Computed values

- Rb3IO5 (Cmcm): HSE calculated band gap 3.9 eV
- copper strontium tin selenide (SrCu2SnSe4) (I222): HSE calculated band gap 1.1 eV
- NaAuS3 (C2/c): r²SCAN calculated band gap 1.7 eV
- NaLiMnO3 (C2/m): HSE calculated band gap 3.7 eV
- NaTl2F3 (Immm): HSE calculated band gap 2.5 eV
- Ac2UNpN6 (Fm-3m): HSE calculated band gap 1.7 eV
- ZnInGaTe3S (P1): HSE calculated band gap 1.9 eV
- CaTiO3 (Cmcm): HSE calculated band gap 3.7 eV [experiment: CaTiO3 (perovskite, Pnma): band gap 3.49 eV (commercial sample)]
- Na5AgI6 (C2/m): r2SCAN+rVV10 calculated band gap 3.4 eV
- K2Cd2TeO6 (C2/m): HSE calculated band gap 3.4 eV
- Hf4Ni3Al16 (P4/mmm): r²SCAN calculated band gap 0.0 eV
- LaPaV2O8 (I-4): HSE calculated band gap 1.5 eV
- HfMnSi2 (Pbam): r²SCAN calculated band gap 0.0 eV
- Sr3Au2Sn2 (C2/m): HSE calculated band gap 0.0 eV
- LaCuHf2N4 (Cmcm): HSE calculated band gap 1.0 eV
- Hg2TlF (Pmmn): r2SCAN+rVV10 calculated band gap 0.3 eV
- ordered CuGaTe1.5Se0.5 (C2): HSE calculated band gap 1.3 eV
- K3In3SnBr8 (R-3m): HSE calculated band gap 3.3 eV
- RbGd(NH2)4 (C2/c): HSE calculated band gap 4.0 eV
- CaCu2F8 (I422): HSE calculated band gap 3.9 eV
- HgBiSb (C2/m): r2SCAN+rVV10 calculated band gap 0.0 eV
- Ba2InOsO6 (Fm-3m): HSE calculated band gap 2.4 eV
- Ni7Pt5 (C2/m): HSE calculated band gap 0.0 eV
- IrSb3 (Im-3): HSE calculated band gap 0.7 eV